r²SCAN gives Ta2NbW5 (I4/mmm, no. 139) a Ta 5d PDOS at E_F (states/eV/Ta atom) of 0.28, a Nb 4d PDOS at E_F (states/eV/Nb atom) of 0.28 and a W 5d PDOS at E_F (states/eV/W atom) of 0.33.
r²SCAN gives Ti5TaCo6 (Cmmm, no. 65) a Ti 3d PDOS at E_F (states/eV/Ti atom) of 0.88, a Ta 5d PDOS at E_F (states/eV/Ta atom) of 1.13 and a Co 3d PDOS at E_F (states/eV/Co atom) of 0.25.
r²SCAN predicts that Hf2Zn3Al (Pmm2, no. 25) has a Hf 5d PDOS at E_F (states/eV/Hf atom) of 0.89, a Zn 3d PDOS at E_F (states/eV/Zn atom) of 0.017 and an Al 3p PDOS at E_F (states/eV/Al atom) of 0.14.
r²SCAN predicts that V3CSe3 (P2_1/m, no. 11) has a V 3d PDOS at E_F (states/eV/V atom) of 0.57, a C 2p PDOS at E_F (states/eV/C atom) of 0.018 and a Se 4p PDOS at E_F (states/eV/Se atom) of 0.069.